DFT results

BN [P-6m2] by rev-vdW-DF2 => energy relative to the P63/mmc structure -2.37 meV/atom